Calculated properties

r²SCAN predicts that Ba₂SiS₄ (#11) has a magnetization M of 0.00 μB/atom.
r²SCAN predicts that Hf₃Sb (#82) has a proportion of the equilibrium crystal habit covered by {001} faces of 6.1 %.
r²SCAN predicts that ZrS (P4/nmm) has a proportion of the equilibrium crystal habit covered by {001} faces of 50.3 %.
HSEsol gives Cs₇YbHg₄Ge₄Te₁₆ (#1) a mass density of 6.04 g/cm^3 and an energy above the convex hull of competing phases of 49 meV/atom.
r2SCAN+U predicts that a H interstitial defect (Hᵢ) in BaNiO₂ (#63) has a binding energy Eb of one inserted H atom of -0.10 eV, an effective volume of one added hydrogen atom of 4.0 Å3 and a ΔM_tot of the cell on adding one H atom of 3 μB.
r2SCAN+rVV10 gives Tl₂InGaTe₄ (#121) a volume per atom of 31.8 Å^3/atom.
r²SCAN predicts that Mg₂VN₃ (#36) has an elastic shear modulus of 58 GPa and a Young modulus of 153 GPa.
r2SCAN, against HSE06's band edges gives interstitial Co in AgPS (Pnma) a position of the defect's donor level below E_CBM of 0.81 eV and a depth ΔE of the deepest defect level from the closer of Ec and Ev of 0.08 eV.
HSEsol gives Ag₈BiMg₁₆Ga₇Te₃₂ (#121) a magnetization M of 0.00 μB/atom.
DD-RSH-CAM with spin-orbit coupling predicts that K₂Ag₂SnSe₄ (#13) has a calculated band gap of 2.31 eV. As measured, K2Ag2SnSe4 (monoclinic) has a band gap of 1.8 eV (single crystal).
r²SCAN gives PrMoN2 (Pnma) a volume per atom of 13.5 Å^3/atom.
r²SCAN gives Cu₂AlSe₃ (#9) a volume per atom of 21.2 Å^3/atom.